First-principles data

PBE gives GaAl2N3 [P3m1] a volume per atom of 11.0 Å³/atom.
PBE predicts that HfTiO4 [Cm] (+3% biaxial strain in the (010) plane, other dimensions held) (remark: doubtful) has a hole effective mass (harmonic mean over directions) of 4.549 mₑ.